Simulation summary

Crystal, Symmetry, Case, Theory, Remark, Result, measured
8H-CSi, -, -, r2SCAN+D3(BJ)-ATM, -, calculated min. direct gap 3.275 eV, "CSi (cubic, F-43m): smallest direct gap = 6.0 eV (300 K)"
GaIn2Se2Te, "P3m1, No. 156", +1.6% uniaxial deformation along [11-20], rVV10, -, softest optical mode frequency at q = 0 (negative if unstable) 13.86 cm-1, -
AuRbS2, "P4/mbm, No. 127", -, r2SCAN, -, a 7.778 Å; c-axis lattice parameter 3.546 Å; ρ_calc 5.365 g/cm³; average nearest-neighbor distance 2.646 Å; mean interatomic distance between sulfur and its 2 nearest neighbouring atoms 2.369 Å, -
Al3CuFe2, "P4/mmm, No. 123", +0.75% uniaxial deformation along [110], PET-OMat-S (machine-learned potential), -, softest optical mode frequency at q = 0 (negative if unstable) 138.5 cm-1, -
2H-S2Sn, "P-3m1, No. 164", "[0001], [11-20] shear strain component = +2.25%", r2SCAN+D3(BJ), -, calculated E_gap 1.74 eV, "unstrained S2Sn (CdI2 type, berndtite, P-3m1): band gap = 2.2 eV"
Sr2CaO3, P-3m1, +0.5% biaxial strain in the (0001) plane, r2SCAN, without LO-TO splitting, highest phonon wavenumber at q = 0 (without LO–TO splitting) 473 cm-1, -
CuMgTiZn, "F-43m, No. 216", -, HISS, -, K_0 99 GPa, -
CaSrTe2, "P4/mmm, No. 123", -, MS0, -, volume 35.7 A^3/atom, -
Mg4Zn2S4TeSe, Cm, -, r2SCAN, -, calculated min. direct gap 3.145 eV, -
BrF3Sn2, "Cmcm, No. 63", -, r2SCAN, -, volume 21.6 A^3/atom, -
Mg2Ga2S3Te2, P-3m1, -, r2SCAN+D3(BJ), -, volume 23.7 A^3/atom, -
AsSSc2, "P6_3/mmc, No. 194", -, r2SCAN, -, volume 19.4 A^3/atom, -